Computed values

crystal	space group	system	theory	remark	result	lab value
Ta<sub>2</sub>Nb<sub>3</sub>N<sub>5</sub>	P-6m2	(0001) biaxial strain, ε<sub>∥</sub> = -2.25%, ε<sub>⊥</sub> = 0	DFT (r2SCAN)	doubtful	density of states within about 0.2 eV of the Fermi level 0.042 states/eV per atom	-
FeB-type TiSi	Pnma	+2.25% biaxial strain in the (001) plane	revPBE	-	density of states within about 0.2 eV of the Fermi level 0.319 states/eV per atom	-
YMoSe<sub>3</sub>	P3m1	(0001) biaxial strain, ε<sub>∥</sub> = +3.6%, ε<sub>⊥</sub> = 0	DFT (LDA)	-	density of states within about 0.2 eV of the Fermi level 0.700 states/eV per atom; spin polarisation near the Fermi level -16.57 %; largest spin moment on one atom 1.498 μB	-
TaTeSe	-	free-standing 2D crystal, uniaxially strained in-plane by +2.4%, normal to a shortest lattice vector	DFT (r2SCAN)	-	density of states within about 0.2 eV of the Fermi level 0.856 states/eV per atom; energy relative to the unstrained cell 5.095 meV/atom; uniaxial stress, positive in tension 1.972 N/m	-
Pb<sub>3</sub>GeSn<sub>2</sub>	Imm2	(010) plane strained biaxially by +1.5%	DFT-PBEsol	-	density of states within about 0.2 eV of the Fermi level 0.205 states/eV per atom; energy relative to the unstrained cell 3.013 meV/atom; mean in-plane stress, positive in tension 1.000 GPa	-
L11 CoPt	-	-	DFT-PBEsol	-	density of states within about 0.2 eV of the Fermi level 1.002 states/eV per atom; mean Fermi velocity 4.116 10⁵ m/s; spin polarisation near the Fermi level -64.30 %; largest spin moment on one atom 1.929 μB	CoPt (CuAuI type, P4/mmm): ordered moment 1.6 μB (for Co, ordered)
Ni3Al	Fm-3m	at 12 GPa	LAK	-	density of states within about 0.2 eV of the Fermi level 0.628 states/eV per atom; mean Fermi velocity 3.297 10⁵ m/s	-
Al2PCl	R-3m	on the lattice of In2PCl	DFT-PBE	-	density of states within about 0.2 eV of the Fermi level 0.323 states/eV per atom	-
MnFeNi<sub>2</sub>	Pmmm	-	DFT (LDA)	not the ground state	density of states within about 0.2 eV of the Fermi level 1.274 states/eV per atom; mean Fermi velocity 2.382 10⁵ m/s; spin polarisation near the Fermi level 33.73 %; largest spin moment on one atom 2.477 μB	-
HfTiV<sub>2</sub>N<sub>4</sub>	P2/m	(001) plane strained biaxially by +1%	DFT-PBE	-	density of states within about 0.2 eV of the Fermi level 0.527 states/eV per atom	-
B2 NiAl	Pm-3m	-	vdW-DF-cx	-	density of states within about 0.2 eV of the Fermi level 0.410 states/eV per atom	-
MnRuP2	P21/m	-	DFT (r2SCAN)	-	density of states within about 0.2 eV of the Fermi level 0.455 states/eV per atom	-
RuNiGeSi	P2<sub>1</sub>/m	(010) plane strained biaxially by +4.5%	DFT-PBEsol	-	density of states within about 0.2 eV of the Fermi level 0.457 states/eV per atom; energy relative to the unstrained cell 53.54 meV/atom; mean in-plane stress, positive in tension 13.45 GPa	-
PdAu<sub>3</sub>Ag	P3m1	in the unit cell of PdAu<sub>3</sub>In	rev-vdW-DF2	-	density of states within about 0.2 eV of the Fermi level 0.332 states/eV per atom	-
SrAl<sub>2</sub>PbO<sub>6</sub>	P4/mmm	-	DFT-PBE	-	density of states within about 0.2 eV of the Fermi level 0.537 states/eV per atom	-
ZrRuNiSi<sub>2</sub>	I-4m2	-	SCAN	-	density of states within about 0.2 eV of the Fermi level 0.426 states/eV per atom	-